Calculated properties

[r2SCAN] PdAl2 in Fm-3m: net magnetic moment = 0.00 μB/atom
[r²SCAN+D4] As4TeSeS3 in P21: volume = 27.9 Å³/atom
[r2SCAN] Be3SiO5 in Cmc21: net magnetic moment = 0.00 μB/atom
[r2SCAN] ScCoAs in Pnma: bulk modulus = 138 GPa
[r2SCAN] Sr2Fe3O3S2 in Pbam: density = 5.08 g/cm³, energy above competing phases = 75 meV/atom, cohesive energy = 4.97 eV/atom
[r²SCANh] scheelite-type CsTcO4: theoretical least direct gap = 4.97 eV, density = 3.85 g/cm³, energy above competing phases = -152 meV/atom
[PBE] CaReMnB6 in Imm2, spin polarization neglected: bulk modulus = 226 GPa
[r2SCAN] NaZnSb in P63mc: formation energy = -0.41 eV/atom
[r2SCAN] Mg5CdBi4 in P-4m2: volume = 31.7 Å³/atom
[HSE06] Ba2MnO3 in C2/c: theoretical least direct gap = 3.28 eV
[PBE] BeB2 in P63/mmc: volume = 6.5 Å³/atom
[r2SCAN] Cs3Mn2O8 in R-3m: volume = 19.7 Å³/atom
[r²SCAN+rVV10] RbTl2SbF6 in Fm-3m: density = 5.68 g/cm³, energy above competing phases = 203 meV/atom, cohesive energy = 3.60 eV/atom
[PBE] BiRhTe3 in Pnma: formation energy = -0.28 eV/atom
[r2SCAN] Ce2SeF4 in R-3m (remark: the magnetic order is undecided): largest atomic moment = 0.94 μB, magnetisation = 0.00 T, lead of parallel spins over the best other order = -1 meV per magnetic atom
[HSE06] LiAlS2 in I-42d: theoretical band gap = 4.55 eV